Q: What does r²SCAN give for α-cristobalite SiO2 in P41212?
A: The energy relative to the P6422 phase is -3.56 meV/atom.